Simulation summary

Compound	Space group	Method	Lattice parameter a [angstrom]	c [angstrom]
Ba4PdCuZn2	P-6m2	r2SCAN	4.544	17.12